Computed values

When RePbO4F (P-1, No. 2) is calculated with a learned potential, harmonic, on a structure that the potential relaxed and DFT didn't, the lowest optical phonon at Γ (negative if imaginary) by a learned potential is 25 cm⁻¹, the highest phonon at Γ without the LO shift by a learned potential is 1020 cm⁻¹, the lowest phonon among the waves that double the cell (negative if imaginary) by a learned potential is 7 cm⁻¹, the most imaginary phonon (negative, or 0 if there is none) by a learned potential is 0 cm⁻¹, the top of the phonon spectrum by a learned potential is 1021 cm⁻¹ and the mean phonon frequency by a learned potential is 326 cm⁻¹.